Formula  Functional  Remark  Mixing energy relative to Mo and W in the Im3̄m structure [meV atom⁻¹]
B2 Mo₀.₅W₀.₅  RPBE  doubtful: it includes the strain energy of another functional's geometry  5.899